Calculated properties

SnMg2S4 in Pnma / DFT-r2SCAN / bulk elastic modulus 55 GPa
AlHf4Si in I422 / r2SCAN+rVV10 / bulk elastic modulus 134 GPa
PtFeO4 in Cmmm / r2SCAN+U / bulk elastic modulus 200 GPa
BaMn2CmO6 in P4/mmm / r2SCAN+U / bulk elastic modulus 178 GPa
Ag2CaRbTe4 in I4mm / DFT-r2SCAN / bulk elastic modulus 32 GPa
BiPtSb in P213 / DFT-r2SCAN / bulk elastic modulus 103 GPa
Sc3BiS6 in Fdd2 / r2SCAN+rVV10 / bulk elastic modulus 55 GPa
UCrRbO6 in P21/c / r2SCAN+U / bulk elastic modulus 40 GPa
RhBaP in P213 / DFT-r2SCAN / bulk elastic modulus 88 GPa
V6BaCs4O18 in R3c / r2SCAN+U / bulk elastic modulus 34 GPa
Al5ZnO8 in F-43m / DFT-r2SCAN / bulk elastic modulus 202 GPa
In3CuP2S2 in P-4m2 / r2SCAN+rVV10 / bulk elastic modulus 73 GPa